Computed values

The (110) facet of VNiGa<sub>2</sub> in No. 123 (film thickness 5.7 Å) was studied in r2SCAN (remark: doubtful), where its electron work function equals 4.5 eV.

Within mBEEF, a (001) surface slab of Ta<sub>4</sub>Au (parent-cubic {110} orientation, thickness of about 11 Å, with replacement of the outermost tantalum by niobium) is found to have an electron work function of 4.5 eV.

Within r²SCAN+SOC, the (11-20) facet of TaWMo<sub>2</sub>C<sub>4</sub> in No. 156 (film thickness 4.4 Å) is found to have an electron work function of 4.3 eV.

The (010) facet of Ti<sub>2</sub>Se<sub>3</sub> in No. 11 (film thickness 8.8 Å) was studied in r²SCAN+D3(BJ), where its electron work function equals 4.8 eV.

The (110) facet of WRu<sub>2</sub>Si in No. 123 (film thickness 4.0 Å) was studied in HSEsol+SOC, where its electron work function equals 4.9 eV.

The (10-10) surface of La2RhAs2 in P63/mmc (11.0 Å film) was studied in HSE12, where its electron work function equals 3.2 eV.

Within HSE06, the (001) surface of Sr2AlO4 in I4/mmm (6.2 Å film) is found to have an electron work function of 4.6 eV.

Within PBEsol, the (10-11) surface of Cu3Al2 in R-3m (9.3 Å film) is found to have an electron work function of 4.4 eV.

The (110) facet of Mg<sub>4</sub>Sc<sub>3</sub>Ag in No. 123 (film thickness 9.8 Å) was studied in PBEsol, where its electron work function equals 3.8 eV.

Within r2SCAN, the (11-20) facet of MnFe<sub>3</sub>Ni in No. 160 (film thickness 8.5 Å) (remark: doubtful) is found to have an electron work function of 4.0 eV.

Within r2SCAN, the (100) facet of Lu<sub>2</sub>Cu<sub>2</sub>In in No. 127 (film thickness 10.9 Å) is found to have an electron work function of 3.4 eV.

A (100) surface slab of AgAl (parent-cubic {110} orientation, thickness of about 9 Å, with replacement of the outermost aluminum by gallium) was studied in vdW-DF2, where its electron work function equals 4.6 eV.

A (100) surface slab of Nb<sub>2</sub>Se (thickness ~14 Å, Ta replacing the outermost Nb atoms) was studied in optB88-vdW, where its electron work function equals 3.8 eV.

Within PBEsol, the (100) facet of MgAgCu<sub>2</sub> in No. 119 (film thickness 3.8 Å) is found to have an electron work function of 3.9 eV.

Within HSE06, the (10-10) facet of IrCo<sub>5</sub> in No. 189 (film thickness 15.1 Å) is found to have an electron work function of 4.3 eV.

Within r²SCAN+SOC, the (100) facet of Zr<sub>2</sub>MoGe<sub>2</sub> in No. 127 (film thickness 6.8 Å) is found to have an electron work function of 4.0 eV.

Within r²SCAN+SOC, the (110) surface of MgTi4Rh5 in P4/mmm (4.4 Å film) is found to have an electron work function of 4.2 eV.

The (110) surface of MgRhCuSn in F-43m (11.1 Å film) was studied in vdW-DF-cx, where its electron work function equals 4.0 eV.

The (11-20) facet of Ti<sub>4</sub>InGeC<sub>2</sub> in No. 187 (film thickness 6.2 Å) was studied in r²SCAN+SOC, where its electron work function equals 3.4 eV.

The (0001) facet of Ba<sub>3</sub>CrN<sub>3</sub> in No. 176 (film thickness 13.5 Å) was studied in OFR2, where its electron work function equals 2.3 eV.

Within PBEsol, the (001) facet of YNiIn<sub>2</sub> in No. 63 (film thickness 7.3 Å) is found to have an electron work function of 4.0 eV.

The (010) surface of Zr3Ti2N5 in Immm (4.4 Å film) was studied in HSE12s, where its electron work function equals 2.6 eV.

Within r²SCAN+rVV10, the (110) facet of W<sub>3</sub>Mo<sub>2</sub>Ni in No. 38 (film thickness 7.8 Å) is found to have an electron work function of 4.3 eV.

Y2RuF2(101) surface in I4/mmm (13.5 Å film) was studied in vdW-DF2, where its electron work function equals 3.9 eV.